Simulation summary

At the r²SCAN+rVV10 with HSE06 band edges level, a ScOBr/PtTeS heterobilayer (remark: this method failed a lab check: barrier for holes) shows a valence band offset Ev(PtTeS) − Ev(ScOBr) of 1.60 eV.